First-principles data

1. Cs2NaAl3F12 (space group R-3m), electrons: HSE06 + SOC Seebeck coefficient (1e+18 cm⁻³ doping, 900 K) -545 μV K⁻¹, Seebeck coefficient (1e+19 cm⁻³ doping, 900 K) -348 μV K⁻¹, Seebeck coefficient (1e+20 cm⁻³ doping, 900 K) -164 μV K⁻¹
2. MgZn3Se4 (space group P-43m), holes: PBEsol on HSE06 bands + SOC total density-of-states effective mass at 300 K 1.2 m_0, effective DOS N_eff (T = 300 K) 3.3 ×10¹⁹ per cm³, S (model, 1e18 cm⁻³, 300 K) 480 μV K⁻¹, highest model-predicted power factor (PF) at 300 K 8.0 μW/(cm K²), high-frequency dielectric constant 5.60, ε_s 8.6